Task: estimate the GGA-PBEsol result for SrHfO3 (space group P63/mmc) (on the lattice of SrTiO3).
Answer: electron effective mass 0.48 electron masses

Q: What does GGA-PBEsol give for SrAl<sub>2</sub>TiO<sub>6</sub> (space group R32, No. 155) (6 GPa) (remark: doubtful)?
A: The electron effective mass is 2.73 electron masses.

Q: What does WC give for zinc-blende Si<sub>0.5</sub>Ge<sub>0.5</sub> (biaxial ε<sub>∥</sub> = +1.5%, (001) plane) (remark: doubtful: the gap is so narrow that the bands may be inverted)?
A: The electron effective mass is 0.28 electron masses.

Task: estimate the GGA-PBEsol result for Li2Nb4O11 (space group C2/m) (remark: doubtful).
Answer: electron effective mass 1.37 electron masses

Q: What does r²SCAN give for ordered Na<sub>0.25</sub>Rb<sub>0.75</sub>H (space group Pmmm, No. 47)?
A: The electron effective mass is 0.50 electron masses.

Q: What does GGA-PBEsol give for ordered Sn<sub>0.5</sub>GeSi<sub>1.5</sub>N<sub>4</sub> (space group C2/m, No. 12)?
A: The electron effective mass is 0.34 electron masses.

Q: What does GGA-PBE give for ZnO (space group F-43m) (+1.8% shear strain between [001] and [110])?
A: The electron effective mass is 0.13 electron masses.
Experiment gives unstrained ZnO (P63mc) an electron mass of 0.27 m_e (mean value).

Q: What does r²SCAN give for ordered Sn<sub>0.5</sub>Ge<sub>0.5</sub>Se<sub>0.25</sub>Te<sub>0.75</sub> (space group Cm, No. 8) (-0.8% axial strain in the [001] direction) (remark: doubtful)?
A: The electron effective mass is 0.29 electron masses.

Task: estimate the GGA-PBEsol result for CsPbCl<sub>2</sub>Br (space group P4/mmm, No. 123) (-2% axial strain in the [100] direction).
Answer: electron effective mass 0.19 electron masses

Q: What does r²SCAN give for cubic perovskite GeTiO<sub>3</sub>?
A: The electron effective mass is 0.29 electron masses.

Task: estimate the GGA-PBE result for ordered Mg<sub>0.5</sub>Cd<sub>0.5</sub>Ga<sub>2</sub>O<sub>4</sub> (space group F-43m, No. 216).
Answer: electron effective mass 0.23 electron masses

Q: What does GGA-PBEsol give for 2H-SiC (space group P63mc) (+0.75% shear strain between [1-100] and [0001])?
A: The electron effective mass is 0.35 electron masses.
Measurements on unstrained SiC (phase not stated) find an electron mass of 0.6 m_e.

Q: What does DFT-LDA give for ordered NaTa<sub>0.5</sub>Nb<sub>0.5</sub>O<sub>3</sub> (space group P4/m, No. 83)?
A: The electron effective mass is 0.41 electron masses.

Task: estimate the r²SCAN result for ordered Ga<sub>0.75</sub>Al<sub>0.25</sub>As<sub>0.75</sub>Sb<sub>0.25</sub> (space group Cm, No. 8) (-1.6% axial strain in the [001] direction) (remark: doubtful).
Answer: electron effective mass 0.08 electron masses

Task: estimate the PBEsol+D3(BJ) result for trigonal Se (+1% axial strain in the [0001] direction) (remark: doubtful: the gap is so narrow that the bands may be inverted).
Answer: electron effective mass 0.06 electron masses

Task: estimate the GGA-PBEsol result for NaLaHf<sub>2</sub>O<sub>6</sub> (space group Amm2, No. 38) (6 GPa).
Answer: electron effective mass 0.67 electron masses

Q: What does GGA-PBE give for pyrochlore-type La<sub>2</sub>Zr<sub>2</sub>O<sub>7</sub> (+3% axial strain in the [001] direction)?
A: The electron effective mass is 0.97 electron masses.

Task: estimate the GGA-PBEsol result for Ga3Al3PAs5 (space group P3m1) (on the lattice of In3Al3PAs5).
Answer: electron effective mass 0.04 electron masses

Task: estimate the GGA-PBE result for ordered LiTa<sub>0.5</sub>Nb<sub>0.5</sub>O<sub>3</sub> (space group R3, No. 146) (10 GPa) (remark: doubtful).
Answer: electron effective mass 3.41 electron masses

Q: What does PBE+D3(BJ) give for HfSnCl<sub>8</sub> (space group P2, No. 3) (remark: doubtful)?
A: The electron effective mass is 3.17 electron masses.

Q: What does GGA-PBE give for Sr2HfTiO6 (space group I4/m) (remark: doubtful)?
A: The electron effective mass is 0.81 electron masses.

Q: What does GGA-PBEsol give for NaAlTe<sub>2</sub> (space group I4/mcm, No. 140) (biaxial ε<sub>∥</sub> = -1.5%, (001) plane)?
A: The electron effective mass is 0.28 electron masses.

Q: What does GGA-PBE give for Y2ZnO4 (space group R3m) (-4.5% biaxial strain in the (11-20) plane, other dimensions held)?
A: The electron effective mass is 0.41 electron masses.

Task: estimate the rev-vdW-DF2 result for Ge2SbGaS5 (space group P3m1) (remark: doubtful: the gap is so narrow that the bands may be inverted).
Answer: electron effective mass 0.27 electron masses